DFT results

According to DFT-r2SCAN, Zn15Rh2Ca2 (R-3m) has a plasma frequency of 3.78 eV, a Fermi velocity vF (rms) of 4.54 ×10⁵ m/s, a figure of merit ρ0λ of 17.0 ×10⁻¹⁶ Ω m², a minimum plasma energy ħω_p of 3.56 eV, a maximum plasma frequency of 4.18 eV and a resistivity–mean free path product along the best axis of 14.3 ×10⁻¹⁶ Ω m².